[MACE-MPA-0 (machine-learned potential)] HgInAs in C2/m, +1.2% strain applied along the [001] axis: volume = 25.8 Å³/atom
[DFT (PBEsol)] La3Y2AlO9 in P3m1: volume = 13.9 Å³/atom